DFT results

Task: estimate the PBEsol result for ordered Pt<sub>3</sub>Si<sub>0.5</sub>Ge<sub>0.5</sub> (I-42m).
Answer: mixing energy relative to Pt<sub>3</sub>Ge and Pt<sub>3</sub>Si in the I4/mcm structure 2.468 meV/atom